Simulation summary

Compound; Symmetry; Case; Method; Remark; Energy of H2O's fragments side by side in r2SCAN [eV]
tetragonal MnN (manganese mononitride); P4; (001) surface plane; r²SCAN; on the second side of (001), O next to Mn, H to N; -0.86